Q: What does DFT-PBEsol give for InSeS (P21/c)?
A: The electron effective mass is 0.42 m_0.

Q: What does TASK give for Ba3SrH4N4 (Imm2) (remark: doubtful)?
A: The electron effective mass is 0.57 m_0.

Task: estimate the DFT-PBEsol result for triclinic AlGaCdSTe$_{3}$ (#1) (remark: doubtful).
Answer: electron effective mass 0.35 m_0

Task: estimate the OFR2 result for monoclinic Cu$_{2}$Lu$_{2}$Sr$_{2}$Se$_{3}$S$_{3}$ (#8).
Answer: electron effective mass 0.59 m_0